Simulation summary

When Ba replacing La in LaRuCo₂ (R3m) (1/8 substitution) is calculated with GGA-PBEsol, the substitution energy is 1.3 eV.